Relaxed structures from a DFT study of these cases:
- an O vacancy with added 2 H near the interface of orthorhombic Hf0.5Zr0.5O2(100) on amorphous SiO2
- an O vacancy near the interface of orthorhombic Hf0.5Zr0.5O2(100) on amorphous SiO2

They can include metastable forms and reference structures, such as a clean host or a free molecule. Learned potentials proposed many of the starting structures, and made any amorphous part.

A periodic cell (H2Hf25O173Si37Zr25, charge +1, net moment 1 μB), relaxed in r2SCAN:
262
Lattice="11.3069 0 0 0.0483 11.343 0 0 0 25.8547" pbc="T T T"
O 11.177 10.28 0.03
O 6.734 1.067 0.123
O 2.865 6.006 0.135
O 4.935 7.663 0.221
O 9.309 1.873 0.257
O 0.342 6.779 0.28
O 7.262 8.85 0.25
O 4.892 4.129 0.371
O 2.442 10.921 0.363
Zr 2.419 1.848 0.946
Zr 9.108 4.114 0.918
Hf 1.089 4.975 0.922
Hf 3.549 9.29 1.02
Zr 11.286 8.602 1.165
Hf 5.919 2.781 1.32
Zr 4.637 5.841 1.274
Zr 6.826 10.706 1.256
Hf 10.462 0.618 1.426
Hf 8.229 7.401 1.375
O 8.792 10.751 1.734
O 4.254 1.615 1.767
O 10.911 3.696 1.815
O 6.587 6.213 1.837
O 1.853 8.457 1.86
O 7.68 3.336 2.399
O 2.024 3.426 2.435
O 5.309 10.107 2.389
O 0.928 1.107 2.46
O 9.901 7.942 2.537
O 3.196 5.606 2.645
O 8.889 5.621 2.573
O 6.487 1.04 2.725
O 4.152 7.941 2.651
O 11.035 10.245 2.681
O 0.691 6.151 2.92
O 5.281 4.052 2.978
O 7.479 8.687 2.956
O 3.002 10.759 3.038
O 9.78 1.637 3.099
Zr 4.591 0.536 3.603
Zr 0.257 2.876 3.605
Zr 7.049 5.139 3.627
Zr 2.412 7.352 3.602
Zr 9.256 9.719 3.702
Hf 5.642 8.619 3.944
Hf 7.946 1.835 4
Hf 3.428 4.104 4.005
Hf 10.298 6.324 3.998
Hf 1.248 10.91 3.976
O 3.491 2.016 4.458
O 10.328 4.266 4.506
O 5.818 6.558 4.456
O 1.242 8.822 4.495
O 8.085 11.126 4.518
O 0.5 1.313 5.04
O 7.294 3.581 5.043
O 9.568 8.119 5.045
O 5.06 10.368 5.022
O 2.75 5.843 5.111
O 1.674 3.589 5.235
O 8.46 5.86 5.219
O 6.172 1.325 5.328
O 3.941 8.117 5.266
O 10.705 10.413 5.277
O 4.69 4.288 5.707
O 0.177 6.554 5.713
O 6.958 8.845 5.67
O 2.463 11.12 5.729
O 9.162 2.045 5.755
Zr 2.3 1.837 6.282
Zr 9.105 4.114 6.281
Zr 4.571 6.379 6.269
Zr 0.068 8.666 6.262
Zr 6.847 10.921 6.281
Hf 10.367 0.666 6.606
Hf 5.867 2.91 6.644
Hf 1.365 5.176 6.65
Hf 8.119 7.466 6.577
Hf 3.65 9.72 6.603
O 6.425 6.281 7.116
O 1.923 8.591 7.125
O 4.123 1.807 7.201
O 10.942 4.02 7.166
O 8.678 10.881 7.173
O 0.817 1.182 7.632
O 9.88 8.009 7.644
O 7.623 3.48 7.716
O 3.144 5.702 7.684
O 5.388 10.286 7.651
O 8.779 5.736 7.853
O 4.274 8.033 7.884
O 11.043 10.269 7.853
O 6.514 1.21 7.982
O 1.977 3.444 7.955
O 0.748 6.328 8.348
O 7.508 8.621 8.333
O 9.756 1.802 8.429
O 5.254 3.999 8.421
O 3.044 10.863 8.395
Zr 0.15 2.932 8.943
Zr 6.95 5.273 8.909
Zr 2.489 7.515 8.86
Zr 9.208 9.809 8.893
Zr 4.717 0.698 8.973
Hf 10.196 6.499 9.17
Hf 1.206 10.92 9.184
Hf 7.913 1.975 9.345
Hf 3.454 4.055 9.317
Hf 5.703 8.766 9.287
O 5.702 6.669 9.708
O 1.22 8.86 9.68
O 10.346 4.436 9.843
O 3.502 2.012 10.03
O 8.248 11.329 9.971
O 0.597 1.307 10.19
O 2.751 5.876 10.222
O 5.167 10.518 10.241
O 9.596 8.226 10.253
O 7.302 3.762 10.414
O 8.421 6.034 10.427
O 10.692 10.474 10.397
O 6.178 1.52 10.636
O 3.876 8.259 10.596
O 1.633 3.616 10.652
O 0.032 6.649 10.996
O 7.005 8.993 10.973
O 4.654 4.366 11.053
O 9.174 2.281 11.15
O 2.242 10.914 11.198
Zr 4.491 6.462 11.449
Zr 9.053 4.337 11.508
Zr 0.104 8.764 11.457
Zr 2.104 1.651 11.624
Hf 1.304 5.343 11.644
Hf 9.978 0.498 11.721
Zr 6.715 11.016 11.688
Hf 8.226 7.615 11.862
Hf 5.911 3.096 12.094
O 6.4 6.417 12.187
O 1.764 8.269 12.359
Hf 3.292 9.539 12.35
O 10.94 4.207 12.483
O 8.437 11.18 12.611
O 0.253 1.473 12.733
O 2.892 5.919 12.826
O 9.895 8.209 12.911
O 8.789 5.843 13.05
O 10.939 10.374 13.011
O 3.395 1.105 13.075
O 6.031 1.316 13.135
O 5.09 10.448 13.078
O 7.454 3.839 13.239
O 4.603 7.739 13.244
O 1.817 3.453 13.519
O 4.534 3.497 13.548
H 0.395 1.149 13.641
Si 6.11 7.27 13.615
O 7.281 8.334 13.565
Si 4.748 0.554 13.807
Si 0.335 4.138 13.932
O 0.805 5.72 14.089
Si 10.324 9.294 14.068
Si 7.804 5.169 14.18
O 2.663 9.915 14.24
Si 2.389 6.173 14.388
Si 3.233 3.565 14.452
O 6.492 6.049 14.653
O 0.29 8.711 14.865
H 10.806 3.63 14.991
O 3.094 4.99 15.22
O 2.529 7.498 15.232
O 9.188 9.595 15.177
Si 1.846 8.979 15.255
O 4.772 0.668 15.436
O 8.674 4.941 15.529
O 2.956 2.428 15.559
O 0.326 0.107 15.994
Si 11.19 1.658 16.015
O 9.597 1.705 16.363
Si 4.177 1.831 16.428
O 9.461 7.306 16.448
O 5.185 3.105 16.603
Si 9.168 8.896 16.655
Si 9.409 5.727 16.768
O 1.752 9.488 16.812
O 10.848 4.999 16.993
O 0.658 2.652 17.06
Si 0.483 10.405 17.248
O 7.603 2.977 17.421
O 7.738 9.105 17.423
O 10.401 9.578 17.475
Si 8.875 2.085 17.77
Si 6.149 3.496 17.845
O 3.713 1.386 17.918
Si 11.219 3.759 18
O 6.197 5.072 18.236
O 8.727 5.493 18.196
O 0.626 0.047 18.525
O 8.446 0.749 18.552
O 9.932 2.98 18.619
Si 7.085 8.869 18.914
O 5.653 2.636 19.12
Si 7.422 5.762 19.088
O 0.81 4.27 19.218
O 5.475 8.975 19.198
O 7.392 7.344 19.316
Si 4.301 1.79 19.397
O 1.298 6.842 19.634
O 7.778 9.947 19.9
Si 8.528 0.001 19.984
O 0.7 9.358 19.956
Si 0.328 10.911 20.038
O 4.694 0.442 20.162
Si 1.211 5.372 20.313
O 3.36 2.628 20.43
O 10.09 11.057 20.392
O 7.556 5.05 20.523
Si 1.581 8.165 20.531
O 3.133 8.597 20.45
Si 4.73 8.703 20.633
O 2.674 5.071 20.902
O 1.092 0.412 21.125
O 7.946 0.981 21.109
O 5.129 4.37 21.201
Si 3.623 3.901 21.438
O 5.282 7.365 21.36
O 0.212 5.447 21.598
Si 4.717 0.078 21.746
O 5.087 9.851 21.724
Si 6.617 4.593 21.757
O 1.006 7.9 22.027
O 7.207 3.22 22.331
O 3.313 0.358 22.439
Si 7.265 1.62 22.4
Si 1.744 0.632 22.573
O 5.801 0.961 22.551
Si 0.441 6.563 22.771
O 6.518 5.717 22.92
Si 5.499 6.979 22.922
O 3.423 3.682 23.038
O 1.453 2.123 23.135
O 4.095 6.675 23.646
O 10.393 6.711 23.636
O 8.136 1.334 23.747
O 1.219 10.918 23.671
O 1.617 6.197 23.807
O 6.202 8.192 23.757
Si 2.546 2.854 24.127
Si 2.814 6.935 24.633
O 3.339 1.743 24.975
O 2.648 8.467 25.134
Si 7.942 1.884 25.237
Si 10.19 6.434 25.237
Si 5.885 8.679 25.244
Si 1.132 11.104 25.256
O 1.879 3.586 25.473
O 10.686 4.788 25.503
O 7.452 3.391 25.59
O 5.206 10.107 25.608
O 0.595 1.233 25.779
O 8.64 5.895 25.802
O 9.684 7.982 25.821

A periodic cell (H2Hf25O173Si37Zr25, charge +1, net moment 1 μB), relaxed in r2SCAN:
262
Lattice="11.3069 0 0 0.0483 11.343 0 0 0 25.8547" pbc="T T T"
O 11.184 10.279 0.028
O 6.741 1.062 0.119
O 2.87 6.009 0.137
O 4.941 7.66 0.225
O 9.31 1.867 0.256
O 0.345 6.779 0.291
O 7.263 8.848 0.259
O 4.89 4.123 0.383
O 2.445 10.923 0.371
Zr 9.11 4.112 0.922
Hf 1.091 4.974 0.928
Zr 2.421 1.846 0.951
Hf 3.551 9.291 1.034
Zr 11.287 8.605 1.171
Hf 5.919 2.773 1.327
Zr 4.637 5.84 1.281
Zr 6.827 10.706 1.262
Hf 10.461 0.614 1.431
Hf 8.229 7.396 1.383
O 8.793 10.744 1.739
O 4.254 1.604 1.777
O 10.913 3.688 1.819
O 6.588 6.202 1.844
O 1.854 8.45 1.867
O 7.681 3.327 2.406
O 2.023 3.416 2.442
O 5.31 10.1 2.399
O 0.926 1.099 2.473
O 9.904 7.933 2.543
O 8.89 5.61 2.575
O 6.488 1.032 2.729
O 3.197 5.594 2.653
O 4.152 7.928 2.651
O 11.034 10.239 2.685
O 0.691 6.136 2.927
O 5.28 4.034 2.99
O 7.479 8.675 2.965
O 9.779 1.627 3.109
O 2.999 10.745 3.051
Zr 4.591 0.525 3.614
Zr 0.254 2.863 3.613
Zr 7.047 5.125 3.633
Zr 2.411 7.34 3.606
Zr 9.257 9.707 3.71
Hf 5.638 8.607 3.949
Hf 7.943 1.822 4.011
Hf 3.422 4.088 4.012
Hf 10.295 6.31 4.001
Hf 1.243 10.899 3.987
O 3.48 1.997 4.472
O 10.321 4.247 4.516
O 5.809 6.542 4.461
O 1.232 8.807 4.497
O 8.077 11.11 4.524
O 9.563 8.102 5.048
O 5.05 10.352 5.032
O 0.492 1.303 5.066
O 7.289 3.565 5.053
O 2.742 5.827 5.123
O 1.669 3.572 5.243
O 8.455 5.841 5.215
O 6.163 1.308 5.331
O 3.931 8.101 5.26
O 10.697 10.401 5.284
O 4.679 4.268 5.714
O 0.167 6.53 5.72
O 6.95 8.827 5.672
O 2.442 11.099 5.746
O 9.153 2.021 5.773
Zr 2.288 1.819 6.298
Zr 9.1 4.095 6.29
Zr 4.561 6.364 6.271
Zr 0.067 8.646 6.266
Zr 6.841 10.901 6.281
Hf 10.362 0.648 6.63
Hf 8.11 7.44 6.575
Hf 3.629 9.692 6.61
Hf 5.849 2.894 6.652
Hf 1.351 5.154 6.66
O 6.415 6.254 7.108
O 1.916 8.55 7.124
O 4.12 1.761 7.201
O 10.938 3.985 7.18
O 8.671 10.858 7.186
O 9.872 7.982 7.641
O 0.813 1.159 7.685
O 7.609 3.452 7.724
O 3.138 5.67 7.707
O 5.375 10.259 7.659
O 8.766 5.709 7.843
O 4.263 8.001 7.873
O 11.042 10.24 7.851
O 6.519 1.167 7.982
O 1.976 3.413 7.965
O 7.495 8.589 8.327
O 5.229 3.967 8.426
O 0.736 6.294 8.353
O 3.027 10.83 8.406
O 9.752 1.775 8.459
Zr 6.921 5.255 8.911
Zr 2.487 7.47 8.885
Zr 9.212 9.751 8.877
Zr 4.725 0.652 8.952
Zr 0.153 2.911 8.977
Hf 10.187 6.449 9.174
Hf 1.189 10.891 9.21
Hf 7.894 1.975 9.343
Hf 3.413 4.099 9.336
Hf 5.683 8.723 9.287
O 5.666 6.634 9.694
O 1.207 8.822 9.668
O 10.294 4.39 9.827
O 3.505 1.971 10.036
O 8.302 11.321 10.017
O 9.586 8.176 10.235
O 0.547 1.274 10.296
O 2.705 5.863 10.265
O 5.141 10.485 10.251
O 7.274 3.745 10.419
O 8.388 6.013 10.413
O 10.683 10.397 10.384
O 6.16 1.489 10.625
O 3.868 8.241 10.579
O 1.632 3.579 10.655
O 6.998 8.978 10.947
O 11.292 6.584 11.026
O 4.639 4.329 11.051
O 9.091 2.247 11.165
O 2.235 10.897 11.181
Zr 0.117 8.688 11.444
Zr 2.208 1.641 11.536
Zr 9.021 4.325 11.508
Zr 4.429 6.437 11.47
Hf 9.827 0.43 11.62
Zr 6.673 10.986 11.685
Hf 1.2 5.279 11.84
Hf 8.211 7.602 11.847
Hf 5.893 3.087 12.106
O 6.368 6.413 12.174
O 1.789 8.255 12.33
O 10.886 3.934 12.421
Hf 3.313 9.528 12.357
O 8.395 11.088 12.629
O 2.957 5.827 12.847
O 9.862 8.295 12.874
O 3.411 1.009 13.043
O 11.236 1.54 13.042
O 8.786 5.849 13.022
O 10.963 10.463 13
O 6.037 1.302 13.13
O 5.128 10.416 13.103
O 7.438 3.852 13.244
O 4.588 7.767 13.219
O 1.809 3.235 13.39
O 7.27 8.327 13.546
H 0.131 0.725 13.565
O 4.485 3.448 13.554
Si 6.088 7.275 13.594
Si 0.162 3.106 13.707
Si 4.767 0.529 13.813
O 0.75 5.796 13.795
Si 10.31 9.364 14.033
Si 7.802 5.194 14.169
O 2.674 9.872 14.234
Si 2.229 6.114 14.341
Si 3.152 3.507 14.422
O 6.478 6.06 14.638
H 10.77 3.754 14.836
O 0.267 8.766 14.827
O 9.175 9.672 15.139
O 2.861 4.888 15.2
O 2.464 7.433 15.212
Si 1.834 8.93 15.23
O 4.797 0.659 15.439
O 2.93 2.353 15.532
O 8.676 4.995 15.515
O 0.418 0.226 15.966
Si 11.304 1.779 16.069
O 9.697 1.808 16.337
Si 4.177 1.827 16.412
O 9.472 7.38 16.42
O 5.166 3.12 16.571
Si 9.168 8.97 16.617
Si 9.428 5.797 16.727
O 1.74 9.498 16.771
O 10.867 5.074 16.962
O 0.736 2.754 17.124
Si 0.512 10.468 17.197
O 7.609 3.001 17.348
O 7.74 9.168 17.39
O 10.402 9.686 17.411
Si 8.91 2.161 17.727
Si 6.156 3.52 17.794
O 3.726 1.398 17.911
Si 11.233 3.87 18.004
O 6.212 5.097 18.183
O 8.739 5.56 18.155
O 0.675 0.075 18.498
O 8.49 0.821 18.51
O 9.937 3.075 18.591
Si 7.092 8.926 18.884
Si 7.424 5.808 19.037
O 5.672 2.667 19.081
O 0.807 4.369 19.232
O 5.488 9.044 19.2
O 7.375 7.391 19.267
Si 4.322 1.823 19.38
O 1.38 6.909 19.666
Si 8.553 0.064 19.942
O 7.816 10.002 19.852
O 0.687 9.391 19.958
Si 0.354 10.953 20.013
O 4.716 0.481 20.156
Si 1.245 5.441 20.336
O 3.379 2.659 20.414
O 10.118 11.142 20.354
O 7.555 5.102 20.476
O 3.147 8.726 20.493
Si 1.608 8.241 20.561
Si 4.754 8.779 20.643
O 2.69 5.092 20.934
O 1.126 0.431 21.114
O 7.953 1.021 21.08
O 5.151 4.378 21.199
Si 3.644 3.914 21.443
O 5.269 7.418 21.357
O 0.223 5.522 21.599
Si 4.748 0.133 21.743
Si 6.644 4.636 21.727
O 5.163 9.915 21.73
O 1.025 7.965 22.054
O 7.275 3.278 22.3
O 3.338 0.374 22.439
Si 7.292 1.677 22.376
O 5.81 1.058 22.531
Si 1.766 0.645 22.57
Si 0.454 6.62 22.783
O 6.538 5.762 22.886
Si 5.503 7.01 22.911
O 3.449 3.681 23.043
O 1.47 2.134 23.136
O 4.109 6.683 23.647
O 10.404 6.742 23.65
O 8.142 1.367 23.732
O 1.238 10.932 23.67
O 1.627 6.225 23.809
O 6.201 8.215 23.759
Si 2.562 2.861 24.132
Si 2.83 6.946 24.639
O 3.348 1.746 24.984
O 2.662 8.475 25.143
Si 7.944 1.887 25.233
Si 10.194 6.438 25.245
Si 5.886 8.683 25.253
Si 1.139 11.108 25.257
O 1.888 3.59 25.476
O 10.69 4.79 25.507
O 7.452 3.391 25.598
O 5.208 10.108 25.624
O 0.599 1.234 25.786
O 8.645 5.895 25.804
O 9.684 7.984 25.834

A periodic cell (H2Hf25O173Si37Zr25), relaxed in r2SCAN:
262
Lattice="11.3069 0 0 0.0483 11.343 0 0 0 25.8547" pbc="T T T"
O 2.887 6.045 0.036
O 9.716 7.994 0.024
O 11.237 10.255 0.094
O 6.734 1.095 0.193
O 0.411 6.821 0.234
O 4.991 7.678 0.227
O 9.32 1.888 0.279
O 7.306 8.865 0.261
O 4.871 4.123 0.395
O 2.498 10.967 0.396
Zr 2.435 1.869 0.946
Zr 9.139 4.146 0.945
Hf 1.139 5.032 0.959
Hf 3.601 9.335 1.072
Zr 4.636 5.866 1.249
Zr 11.313 8.577 1.236
Zr 6.849 10.71 1.29
Hf 5.911 2.797 1.371
Hf 8.233 7.397 1.396
Hf 10.475 0.61 1.453
O 4.255 1.608 1.79
O 10.947 3.722 1.822
O 6.597 6.184 1.836
O 8.809 10.755 1.757
O 1.908 8.462 1.852
O 7.694 3.328 2.431
O 2.036 3.399 2.45
O 5.325 10.091 2.407
O 0.949 1.087 2.476
O 3.138 5.583 2.562
O 8.903 5.615 2.575
O 9.896 7.933 2.575
O 4.189 7.902 2.658
O 11.04 10.237 2.716
O 6.485 1.031 2.758
O 0.68 6.195 2.891
O 5.279 4.055 2.998
O 7.485 8.677 2.97
O 9.797 1.638 3.108
O 3.025 10.719 3.055
Zr 4.606 0.516 3.643
Zr 0.266 2.854 3.619
Zr 7.065 5.121 3.645
Zr 2.441 7.349 3.615
Zr 9.273 9.699 3.746
Hf 7.955 1.819 4.028
Hf 3.426 4.089 3.99
Hf 10.304 6.312 4.024
Hf 5.662 8.595 3.977
Hf 1.267 10.889 4.004
O 3.504 2 4.468
O 10.341 4.251 4.509
O 5.827 6.533 4.46
O 1.252 8.793 4.491
O 8.095 11.105 4.533
O 0.514 1.288 5.061
O 7.299 3.559 5.055
O 2.77 5.815 5.072
O 9.58 8.093 5.076
O 5.075 10.341 5.053
O 1.68 3.564 5.216
O 8.475 5.833 5.219
O 6.182 1.296 5.337
O 3.95 8.086 5.27
O 10.731 10.38 5.296
O 4.681 4.248 5.706
O 0.203 6.524 5.707
O 6.972 8.807 5.687
O 2.481 11.081 5.741
O 9.177 2.009 5.763
Zr 2.314 1.814 6.3
Zr 9.112 4.081 6.303
Zr 4.588 6.339 6.28
Zr 0.09 8.631 6.296
Zr 6.858 10.894 6.314
Hf 10.377 0.627 6.64
Hf 1.373 5.131 6.644
Hf 8.137 7.424 6.609
Hf 3.656 9.675 6.644
Hf 5.853 2.876 6.664
O 6.443 6.223 7.102
O 1.941 8.533 7.131
O 4.138 1.726 7.209
O 10.959 3.968 7.16
O 8.698 10.809 7.173
O 0.845 1.13 7.657
O 7.628 3.424 7.709
O 3.145 5.658 7.661
O 9.913 7.944 7.667
O 5.416 10.223 7.698
O 2.011 3.39 7.903
O 8.797 5.684 7.854
O 4.289 7.97 7.886
O 11.06 10.216 7.865
O 6.518 1.152 7.971
O 0.76 6.25 8.342
O 7.527 8.538 8.347
O 9.768 1.733 8.424
O 5.244 3.958 8.413
O 3.061 10.796 8.409
Zr 6.956 5.216 8.917
Zr 2.517 7.399 8.893
Zr 9.235 9.721 8.912
Zr 4.735 0.632 9.008
Zr 0.195 2.881 8.95
Hf 10.236 6.408 9.216
Hf 1.224 10.857 9.214
Hf 7.933 1.904 9.332
Hf 3.435 4.013 9.349
Hf 5.714 8.69 9.312
O 5.701 6.601 9.686
O 1.249 8.767 9.677
O 10.296 4.342 9.818
O 8.222 11.233 9.911
O 3.499 1.959 10.014
O 0.55 1.226 10.224
O 2.767 5.789 10.243
O 9.64 8.139 10.284
O 5.115 10.429 10.324
O 7.306 3.683 10.382
O 8.423 5.977 10.423
O 10.714 10.363 10.407
O 1.556 3.537 10.527
O 6.178 1.426 10.608
O 3.889 8.191 10.584
O 0.088 6.525 11.041
O 7.037 8.91 10.964
O 9.132 2.158 11.142
O 4.678 4.274 11.058
O 2.224 10.857 11.153
Zr 9.035 4.26 11.494
Zr 4.48 6.379 11.467
Zr 0.217 8.643 11.469
Zr 2.126 1.652 11.633
Hf 10.098 0.447 11.706
Zr 6.816 10.941 11.666
Hf 1.231 5.118 11.901
Hf 8.291 7.553 11.873
Hf 5.926 2.998 12.089
O 6.436 6.388 12.154
Hf 3.446 9.592 12.226
O 1.875 8.36 12.428
O 10.835 3.957 12.522
O 8.573 10.975 12.547
O 0.263 1.491 12.792
O 2.982 5.838 12.797
O 3.571 0.89 12.91
O 2.159 3.294 13.007
O 8.809 5.803 13.021
O 10.005 8.147 12.989
O 11.081 10.339 12.987
O 6.188 1.209 13.128
O 5.277 10.326 13.096
O 7.467 3.803 13.173
O 4.655 7.715 13.208
Si 10.969 2.76 13.648
O 4.698 3.377 13.62
Si 6.146 7.233 13.578
O 7.355 8.264 13.579
Si 4.885 0.448 13.771
O 0.788 5.811 13.81
H 9.579 2.34 13.966
Si 10.342 9.35 14.007
Si 7.804 5.118 14.121
O 2.933 9.875 14.237
Si 3.221 3.435 14.252
Si 2.289 6.018 14.298
O 6.509 6.002 14.621
H 0.373 3.12 14.869
O 2.943 4.792 15.11
O 0.386 9.034 15.057
O 2.583 7.335 15.163
Si 2.179 8.865 15.165
O 9.241 9.652 15.152
O 4.834 0.605 15.401
O 2.93 2.281 15.368
O 8.662 4.833 15.466
O 0.543 0.075 16.252
Si 4.142 1.791 16.303
O 9.371 7.274 16.254
O 5.159 3.06 16.488
Si 9.39 5.694 16.634
Si 9.096 8.839 16.569
Si 0.462 9.846 16.59
O 9.759 1.412 16.811
O 1.968 9.285 16.761
O 10.848 5.032 16.894
Si 0.013 1.232 17.248
O 0.71 2.69 17.255
O 7.593 2.905 17.34
O 7.704 9.12 17.359
O 10.439 9.395 17.389
Si 6.125 3.463 17.709
O 3.658 1.417 17.827
Si 8.84 2.119 17.949
Si 11.195 3.891 18.002
O 6.189 5.049 18.055
O 8.709 5.558 18.081
O 0.189 0.641 18.735
O 9.869 3.173 18.651
Si 6.974 8.862 18.831
O 8.32 0.937 18.896
Si 7.372 5.752 18.94
O 5.599 2.686 19.026
O 5.373 9.007 19.147
O 0.738 4.505 19.201
O 7.255 7.327 19.173
Si 4.235 1.861 19.302
O 1.318 7.053 19.589
O 0.93 9.683 19.679
O 7.649 9.908 19.842
Si 0.182 11.061 20.046
O 4.632 0.533 20.109
Si 8.478 11.25 20.127
O 3.289 2.722 20.323
Si 1.211 5.584 20.278
O 7.493 5.047 20.379
O 9.969 10.758 20.424
Si 1.543 8.41 20.453
O 3.121 8.696 20.59
Si 4.723 8.799 20.648
O 2.664 5.189 20.84
O 5.089 4.382 21.182
O 0.812 0.49 21.263
O 7.89 0.702 21.391
Si 3.558 3.966 21.374
O 5.327 7.474 21.353
O 0.215 5.689 21.555
Si 4.639 0.186 21.697
Si 6.604 4.602 21.656
O 5.126 9.982 21.688
O 0.754 8.213 21.87
O 7.242 3.219 22.173
O 3.187 0.385 22.31
O 5.639 1.141 22.539
Si 7.174 1.64 22.455
Si 1.641 0.664 22.618
Si 0.397 6.836 22.704
O 6.563 5.742 22.812
Si 5.561 7.021 22.895
O 3.315 3.726 22.968
O 1.383 2.148 23.199
O 1.664 6.542 23.64
O 4.171 6.707 23.634
O 10.395 6.819 23.647
O 1.238 10.912 23.727
O 8.026 1.415 23.811
O 6.267 8.212 23.761
Si 2.516 2.896 24.125
Si 2.876 7.05 24.591
O 3.342 1.789 24.947
O 2.77 8.566 25.134
Si 10.223 6.472 25.244
Si 7.926 1.927 25.312
Si 5.931 8.698 25.251
Si 1.169 11.098 25.312
O 1.883 3.626 25.485
O 10.717 4.837 25.522
O 5.263 10.13 25.624
O 7.447 3.434 25.655
O 0.606 1.228 25.805
O 8.663 5.917 25.795
